Calculated properties

Compound  Space group  Theory  Onset of direct absorption at 1 per μm [eV]  Calculated onset above band gap [eV]  Onset of direct absorption at 10 per μm [eV]  Direct absorption at 589 nm [per μm]  Efficiency of an ideal solar cell 0.5 μm thick by direct absorption [%]
orthorhombic lithium silver niobium sulfide (Li₂AgNbS₄)  Pmn2₁, no. 31  r²SCAN shifted to the HSE06 gap  2.94  0.12  2.99  0.00  5.2
rhombohedral Sr₃TeO₆ (strontium orthotellurate)  R3̄, no. 148  r²SCAN shifted to the HSE06 gap  5.17  0.62  5.73  0.00  0.0